First-principles data

- rhombohedral Fr1 H2 K1 in R-3m: r²SCAN+rVV10 electron mass (in the ab plane) 0.41 m_e, electron mass (along c) 0.67 m_e